First-principles data

At the DFT-r2SCAN level, a Si dangling bond (backed by three O) with added NH2 near the interface of SiO2 on Si0.75Ge0.25(001) strained to Si (within non-crystalline SiO2, 3.6 Å from interface no. 2) (remark: one site in one model; this method missed its lab check) shows a nitrogen-hydrogen bond length, charge state 0 of 1.008 Å, a harmonic N-H bond-stretching frequency, q = 0 of 3603 cm-1, an anharmonic N-H stretch wavenumber, charge state 0 of 3457 cm-1, a harmonic N-D stretch wavenumber at charge state 0 of 2633 cm-1 and an anharmonic N-D stretching frequency, charge state 0 of 2555 cm-1.

According to DFT-r2SCAN, Si on N's site with added H near the interface of Si3N4 on the polar faces of GaN (interface 1 (Si3N4 on Ga-polar GaN(0001)), 3.9 Å into the GaN) (remark: one site in one model; its depth differs with its charge; this method missed its lab check) has a nitrogen-hydrogen bond length, charge state +2 of 1.020 Å, a harmonic N-H bond-stretching frequency, q = +2 of 3351 cm-1, an anharmonic N-H stretch wavenumber, charge state +2 of 3157 cm-1, a harmonic N-D stretch wavenumber at charge state +2 of 2448 cm-1 and an anharmonic N-D stretching frequency, charge state +2 of 2345 cm-1.